Q: What does r2SCAN give for HgPdTeO6 (P-31c)?
A: The electron eff. mass (ab plane) is 0.47 mₑ and the effective mass of electrons along the crystallographic c axis is 0.45 mₑ.

Q: What does r2SCAN give for FrGaH3 (C2/m)?
A: The electron effective mass at 3° from the a axis is 0.35 mₑ, the electron effective mass along the b axis is 0.40 mₑ and the electron effective mass m_e* at 3° from the (001) normal is 0.49 mₑ.